Simulation summary

| Compound | System | Functional | Remark | Bader effective charge of the Se being attacked [e] | Bader charge of the leaving selenium [e] | net Bader charge on the reacting molecule's F [e] | Transferred-H Bader charge [e] |
|---|---|---|---|---|---|---|---|
| As2Se3 with an amorphous structure | reaction Se-Se + HF → Se-F + H-Se of one molecule with one Se-Se bond, at one 2.37 Å bond picked as typical, with the attacked Se bonded to 1 Se and 1 As, and the leaving Se to 1 Se and 1 As at an angle of 90° to the bond, with the molecule beside it, before it reacts | r2SCAN+rVV10 | a learned potential made the glass | -0.20 | -0.15 | -0.80 | 0.69 |